Crystal, Symmetry, System, Method, Result
magnesium indium oxide Mg2In2O5, #160, uniaxially strained by +1.5% along [0001], r2SCAN meta-GGA, static εr 13.0
GeTe, #63, -, DFT-LDA, density of states within about 0.2 eV of the Fermi energy 0.251 states/eV per atom; mean magnitude of the group velocity on the Fermi surface 4.560 10⁵ m/s
cobalt copper tungsten phosphide CoCuW2P4, #164, -, rev-vdW-DF2, E_f -0.37 eV/atom
gold copper chloride Au3CuCl4, #121, -, r2SCAN meta-GGA, E_f -0.08 eV/atom